Formula	Space group	Case	Functional	Remark	Result
zirconium nitride iodide (ZrNI)	R$\bar{3}$m, #166	(0001)-plane biaxial strain: -0.5%	rev-vdW-DF2	-	hole effective mass (harmonic mean over directions) 0.630 m_e; E(ε) − E(0) 0.703 meV/atom; ⟨σ$_∥$⟩ (tension positive) -1.069 GPa
HgBa$_2$CuO$_4$	P4/mmm, #123	(001)-plane biaxial strain: -3%	MACE-MPA-0 (machine-learned potential)	without LO-TO splitting	highest-frequency Γ mode without LO–TO splitting 588 cm^-1
Cd3ZnS4	Pm	+0.5% biaxial strain in the (001) plane	PBEsol	-	unit-cell parameter a 7.045 Å; unit cell dimension b 4.042 Å; unit-cell edge length c 13.36 Å; mass density 4.702 g/cm³; average nearest-neighbor distance ⟨d$_{NN}$⟩ 2.438 Å; shortest Cd nearest-neighbour distance 2.498 Å
InB2N3	C2/m	-	r2SCAN+rVV10	-	mass density 4.759 g/cm³; average nearest-neighbor distance ⟨d$_{NN}$⟩ 1.552 Å; unit-cell parameter a 15.18 Å; unit cell dimension b 2.689 Å; unit-cell edge length c 6.743 Å; conventional unit-cell parameter β 115.2 deg
γ′-Fe4C	Pm-3m	-	PBEsol	-	mean atomic volume 10.4 Å³/atom
InGaNAs	P3m1, #156	(0001)-plane biaxial strain: +0.8%	PET-MAD-S 1.6 (machine-learned potential)	-	E(ε) − E(0) 0.688 meV/atom; ⟨σ$_∥$⟩ (tension positive) 0.732 GPa
Ni$_2$PbSnO$_7$	Ima2, #46	-	PBE+U	-	maximum local spin moment 1.390 μ_B
Hf$_3$Sb$_2$S$_3$	P$\bar{6}$2m, #189	-	MACE-MPA-0 (machine-learned potential)	without LO-TO splitting	highest-frequency Γ mode without LO–TO splitting 298 cm^-1
In2AsSb	P4mm	started as P4mm	SevenNet-l3i5 (machine-learned potential)	-	ΔE$_f$ 0.00 eV atom⁻¹
SnHfO$_4$	P$\bar{4}$2$_1$m, #113	-	PBE	-	static dielectric constant κ 18.9
RhCo	P$\bar{6}$m2, #187	-	LDA	-	DOS near E$_F$ (about ±0.2 eV) 1.143 states/eV per atom; average v$_F$ 3.508 10⁵ m/s; electron spin polarization in an energy window around E$_F$ -8.65 %; maximum local spin moment 1.847 μ_B
Hf3ZrO8	P1	-	PBEsol	-	ΔE$_f$ -3.66 eV atom⁻¹
Nb$_6$CoCu	Pm$\bar{3}$, #200	+0.8% axial strain in the [001] direction	SevenNet-l3i5 (machine-learned potential)	-	E(ε) − E(0) 0.559 meV/atom; uniaxial normal stress (compression negative) 1.325 GPa
C54-titanium disilicide	-	under 7.5 GPa	PBEsol	-	DOS near E$_F$ (about ±0.2 eV) 0.354 states/eV per atom
AsGa$_4$AlN$_6$	P3m1, #156	-	r2SCAN	doubtful: the gap is so narrow that the bands may be inverted	hole effective mass (harmonic mean over directions) 2.849 m_e
W$_3$Ta$_3$PtAg	Pmmm, #47	-	PBEsol	-	minimum optical phonon frequency ω$_{min}$ at the Γ point (imaginary modes negative) 52.24 cm^-1